the reaction Rh(hfac)(CO)2* → Rh(CO)2* + hfac* on Rh(111) precovered with 7.6 H per nm², 1.57 nm² cell, hfac: hexafluoroacetylacetonate by harmonic transition-state theory on rev-vdW-DF2 (remark: this method missed its lab check on clean surfaces' barriers; the barrier may be too high, as the path starts above the reactants' lowest state; may be too fast, as any rise to the separated fragments isn't counted) -> log10 of the forward rate constant in s⁻¹ (200 °C) 4.1, log10 of the forward rate constant in s⁻¹ (300 °C) 5.8, log10 of the forward rate constant in s⁻¹ (400 °C) 7.0, log10 of the reaction probability per collision from the gas (300 °C, if the layer doesn't block it) 0.0